Computed values

HSE run on yttrium aluminum tungsten oxide YAlWO6 [P312] finished: calculated Eg (direct) = 4.764 eV
HSE run on ordered Ga0.6Al0.4As0.6P0.4 [Cm] (remark: without LO-TO splitting) finished: highest optical phonon frequency at Γ = 435 cm^-1
r²SCAN run on PdIn2 [P4/mmm] finished: unit cell dimension a = 3.201 Å, c-axis lattice parameter = 6.230 Å, mass density = 8.740 g/cm^3, nearest-neighbor distance averaged over all atoms = 2.820 Å
GGA-PBEsol run on Ir4SbAs3Te4 [Cm] finished: calculated bandgap = 0.0 eV